Simulation summary

bare (110)-oriented NiAl surface, ordered monolayer of the thiol C11H24S (R-SH → RS* + ½ H2, R = undecyl), 2-molecule cell, 3.46 molecules/nm² | optB88-vdW on rev-vdW-DF2 geometries (remark: not checked against measurements; noisy by about 0.05 eV) | bare-substrate work function: 4.88 eV
bare β-Mo2N(001), ordered monolayer of the amine C6H7N (R-NH2 → RNH2*, R = phenyl), 2-molecule cell, 3.69 molecules/nm² | rev-vdW-DF2 (remark: not checked against measurements; r2SCAN+rVV10's magnetism here may be an artefact) | bare-substrate work function: 4.14 eV